## bare Cu(111), HfCl4 adsorbed on a full inhibitor layer of thiophene (bound by thiophene → C4H3S* + ½ H2; 4.7 per nm²), less one molecule per cell,, 1.48 nm² cell
r2SCAN+rVV10 results
remark: not checked against measurements; the inhibitors move aside, over an unknown barrier
adsorption energy for molecular (undissociated) adsorption, negative if favorable: -0.61 eV

## bare Ru(0001) surface, tetraisopropoxohafnium adsorbed on a full inhibitor layer of (dimethylamino)trimethylsilane (bound by SiMe3(NMe2) → SiC5H14N* + ½ H2; 1.9 per nm²), 1.57 nm² cell
r2SCAN+rVV10 results
remark: not checked against measurements
adsorption energy for molecular (undissociated) adsorption, negative if favorable: -0.86 eV

## amorphous SiO2 with 4.1 OH per nm², HfCl4 adsorbed on a full inhibitor layer of (dimethylamino)dimethyl(3,3,3-trifluoropropyl)silane (bound by SiMe2(C2H4CF3)(NMe2) + H* → SiC5H10F3* + C2H7N; 2.1 per nm²), less one molecule per cell,, 1.45 nm² cell
ωB97M-V//r2SCAN+rVV10 results
remark: not checked against measurements; one patch of a glass that a learned potential made; the slab has a lower form
adsorption energy for molecular (undissociated) adsorption, negative if favorable: -1.01 eV

## amorphous HfO2 with 6.7 OH/nm², tricarbonyl(cycloheptatriene)molybdenum adsorbed, 1.19 nm² cell
HSE06-D3(BJ)//r2SCAN+rVV10 results
remark: not checked against measurements; one patch of a glass that a learned potential made
adsorption energy for molecular (undissociated) adsorption, negative if favorable: -1.40 eV

## hydroxylated wurtzite ZnO(0001) (5.6 bridging OH/nm²), bis(ethylcyclopentadienyl)ruthenium adsorbed on a full inhibitor layer of aniline (bound by aniline + OH* → C6H6N* + H2O; 4.9 per nm²), less one molecule per cell,, 1.44 nm² cell
r2SCAN+rVV10 results
remark: not checked against measurements; the polar slab has an unscreened field
adsorption energy for molecular (undissociated) adsorption, negative if favorable: -0.73 eV

## bare W(110), bis(diethylamino)silane adsorbed on a full inhibitor layer of butanethiol (bound by BuSH → C4H9S* + ½ H2; 6.1 per nm²), less one molecule per cell,, 1.48 nm² cell
rev-vdW-DF2//r2SCAN+rVV10 results
remark: not checked against measurements; the reference layer relaxed to a lower form
adsorption energy for molecular (undissociated) adsorption, negative if favorable: -0.55 eV

## bare TiN(100) surface, WOCl4 adsorbed on a full inhibitor layer of butanethiol (bound by BuSH → C4H9S* + ½ H2; 5.6 per nm²), less one molecule per cell,, 1.78 nm² cell
r2SCAN+rVV10 results
remark: not checked against measurements; it binds more strongly between the inhibitors; the adsorbed precursor is ionized, so this holds only at about one per cell; the reference layer relaxed to a lower form
adsorption energy for molecular (undissociated) adsorption, negative if favorable: -0.96 eV

## bare Mo(110) surface, MoCl5 adsorbed on a full inhibitor layer of thiophene (bound by thiophene → C4H4S*; 2.6 per nm²), 1.54 nm² cell
rev-vdW-DF2//r2SCAN+rVV10 results
remark: not checked against measurements
adsorption energy for molecular (undissociated) adsorption, negative if favorable: -2.07 eV